Computed values

Q: What does ωB97M-V/SMD//B3LYP-D4 with no outer waters give for aqueous [WF6]⁻ (octahedral, doublet)?
A: The min. W-F Wiberg bond order (WBO) is 0.66 and the max Wiberg BO for W–F bonds is 0.70.